When the Y-Au compound YAu (Cmcm) (r2SCAN-optimized geometry with lattice parameters a < c < b) is calculated with r2SCAN + Boltzmann transport with a constant mean free path (remark: not checked against measurements), the [ρ(B) − ρ(0)]/ρ(0) (orbital, B ⊥ J, mean of three axes, Bλ = 100 T nm) is 1.6 %, the [ρ(B) − ρ(0)]/ρ(0) (orbital, B ⊥ J, mean of three axes, Bλ = 1000 T nm) is 43 %, the orbital Δρ/ρ (B ∥ I, three-axis average, Bℓ = 100 T nm) is 0.84 % and the orbital Δρ/ρ (B ∥ I, three-axis average, Bℓ = 1000 T nm) is 18 %.